Calculated properties

ordered Mg0.5Cd0.5In2O4 [F-43m] | r2SCAN | CBM effective mass 0.24 m_e
Ge3Si7 [C2], neutral Si vacancy (site 3 of 4), 30-atom cell | PBE | calculated HOMO-LUMO gap 0.000 eV
ordered Sb2Se1.5Te1.5 (010) [C2/m], thickness t = 8.3 Å | PBEsol | conduction band minimum below the vacuum level 4.2 eV
Sc4AlInN6 [Cm] | PBEsol | cell volume per atom 11 Å3/atom
β-tin Si [I41/amd], (001) surface, 9.8 Å film | r2SCAN (remark: doubtful) | DOS near E_F (about ±0.2 eV) 0.350 states/eV per atom
TiCo2Be [Fm-3m] | PBE (remark: doubtful) | DOS near E_F (about ±0.2 eV) 0.173 states/eV per atom
zincblende calcium monosulfide, phosphorus dopant on a sulfur site, on 1 of 16 sublattice sites | PBE | total magnetization of the cell 0.995 Bohr magnetons | largest on-site spin moment 0.314 Bohr magnetons
ordered Cd0.6Hg0.4Se0.2Te0.8 (100) [I-4m2], thickness t = 7.0 Å | WC | conduction band minimum below the vacuum level 3.9 eV
ordered Si0.5Ge0.25Sn0.25 [Pmma] | LDA | lattice parameter a 4.000 Å | lattice parameter b 4.050 Å | c 11.50 Å | ρ_calc 4.413 g/cm3 | mean distance to the closest neighbouring atom 2.436 Å | shortest distance between non-H atoms 2.382 Å
Ag2CuSn (010) [P21/m], thickness t = 6.9 Å | RPBE | work function φ 4.2 eV
Ni2MgSn [Fm-3m], (110) surface, 10.8 Å film | PBE | DOS near E_F (about ±0.2 eV) 0.561 states/eV per atom
ordered Mg0.5Zn0.5F2 [P-421m] | PBE0@PBE | calculated max. energy gap near E_F 8.001 eV | calculated HOMO-LUMO gap 8.001 eV
jacutingaite (Pt2HgSe3), neutral selenium vacancy, 36-atom simulation cell | r2SCAN | DOS near E_F (about ±0.4 eV) 0.208 states/eV per atom
Sn2HfGeSi2N8 [Pm], neutral N vacancy (site 5 of 8), 28-atom cell, from the pure elements | MACE-MPA-0 (machine-learned potential) | formation energy E_f 1.3 eV
chalcopyrite AgInSe2 [I-42d], (110) surface, 4.4 Å film | LDA | calculated smallest direct gap 1.914 eV [observed: bulk AgInSe2 (chalcopyrite, I-42d): band gap 1.2 eV (298 K)]
ordered Sn0.5Ge0.5Te (010) [Cm], thickness t = 8.6 Å | PBEsol | mean distance to the closest neighbouring atom 2.821 Å | film thickness measured between the outermost atomic centers 6.647 Å | minimum distance between any two atoms 2.765 Å
2H-MoSe2 [P63/mmc] | PBEsol | calculated max. energy gap near E_F 0.809 eV | calculated HOMO-LUMO gap 0.809 eV [observed: band gap 1.1 eV (layer-type)]
ordered In0.5Al0.5P0.5As0.5 [P3m1] | PBE | cell volume per atom 25 Å3/atom
YAlO3 [R-3c], Cd substituting for Al, 1 in 8 | PBE | energy of substitution 8.5 eV
AlIn2Ga3Sb6 [P31m] | PBEsol | cell volume per atom 31 Å3/atom
ordered Ta0.6Nb0.4C [R-3m], hafnium dopant on a niobium site, 25% Hf-doped | PBEsol | DOS near E_F (about ±0.4 eV) 0.307 states/eV per atom
FeNiB2 (010) [Pmc21], thickness t = 7.8 Å | PBE (remark: doubtful: it includes the strain energy of another functional's geometry) | surface energy σ 2.7 J/m^2
YAl3N4 (010) [Cm], thickness t = 8.2 Å | PBE | mean distance to the closest neighbouring atom 1.903 Å | film thickness measured between the outermost atomic centers 7.299 Å | minimum distance between any two atoms 1.806 Å
PtCu3 [P2/m] | PBEsol | DOS near E_F (about ±0.2 eV) 0.344 states/eV per atom